Calculated properties

gaseous TaCl5(py)⁺, doublet, cation of: pentachloro(pyridine)tantalum
functional: ωB97X-D3(BJ)
max. bond angle Cl-Ta-N: 172 deg

gaseous TaCl4(NEtMe)⁻, doublet, anion of: tetrachloro(ethylmethylamido)tantalum
functional: ωB97X-D3(BJ)
max. bond angle Cl-Ta-N: 109 deg

gaseous Ta(NtBu)Cl3⁻, doublet, anion of: (tert-butylimido)trichlorotantalum
functional: ωB97X-D3(BJ)
max. bond angle Cl-Ta-N: 113 deg

gaseous TaCl3(NMe2), name: trichloro(dimethylamido)tantalum
functional: ωB97X-D3(BJ)
max. bond angle Cl-Ta-N: 119 deg